Calculated properties

monoclinic CrRu₂Ir₆ in #12 by LDA -> density of states within about 0.2 eV of the Fermi level 0.921 states/eV per atom
Nb2Pb in I4/mmm by HSE06 -> density of states within about 0.2 eV of the Fermi level 0.293 states/eV per atom, mean Fermi velocity 5.995 10⁵ m/s
MnCrP2 in P63/mmc, on the lattice of MnWP2 by HSE06 -> density of states within about 0.2 eV of the Fermi level 0.293 states/eV per atom, spin polarisation near the Fermi level 95.33 %, largest spin moment on one atom 4.156 μB
cubic PtCu₃ in #221 by WC -> density of states within about 0.2 eV of the Fermi level 0.497 states/eV per atom, mean Fermi velocity 5.483 10⁵ m/s
tetragonal Co₂CuAl₃ in #123, biaxially strained by -0.75% in the (100) plane by LDA -> density of states within about 0.2 eV of the Fermi level 0.418 states/eV per atom, energy relative to the unstrained cell 1.180 meV/atom, mean in-plane stress, positive in tension -2.183 GPa
Ni2CuAl5 in Imm2, on the lattice of Ni2AgAl5 by BEEF-vdW -> density of states within about 0.2 eV of the Fermi level 0.456 states/eV per atom
WMo in Cmm2, +3% biaxial strain in the (001) plane by r²SCAN+rVV10 -> density of states within about 0.2 eV of the Fermi level 0.498 states/eV per atom
monoclinic BiTaSe₄ in #12, cell parameters taken from BiTaS₄ by HSE06+D3(BJ) -> density of states within about 0.2 eV of the Fermi level 0.122 states/eV per atom
Co2N in P42/mnm by SCAN -> density of states within about 0.2 eV of the Fermi level 0.789 states/eV per atom
hexagonal CeNiAl in #189 by r²SCAN+rVV10 (remark: doubtful: the average over energy may be far from the value at the Fermi level itself, and can even change the other way) -> density of states within about 0.2 eV of the Fermi level 0.818 states/eV per atom
cubic Ir₇Sn in #225 by PBEsol (remark: doubtful: the average over energy may be far from the value at the Fermi level itself, and can even change the other way) -> density of states within about 0.2 eV of the Fermi level 0.801 states/eV per atom
tetragonal RuCoCuAl in #99, shear strain of +4.5% between the [001] and [110] directions by LDA -> density of states within about 0.2 eV of the Fermi level 1.245 states/eV per atom, mean Fermi velocity 2.482 10⁵ m/s, spin polarisation near the Fermi level -35.74 %, largest spin moment on one atom 1.003 μB
cubic TiCoCuNi in #216 by PBEsol -> density of states within about 0.2 eV of the Fermi level 0.939 states/eV per atom, mean Fermi velocity 2.000 10⁵ m/s
hexagonal CrW₃C₂N₂ in #187 by vdW-DF-cx -> density of states within about 0.2 eV of the Fermi level 0.356 states/eV per atom
rhombohedral Sc₄PdCo₃ in #166 by r2SCAN -> density of states within about 0.2 eV of the Fermi level 0.664 states/eV per atom
tetragonal Co₄PdAl₅ in #123 by LDA -> density of states within about 0.2 eV of the Fermi level 0.375 states/eV per atom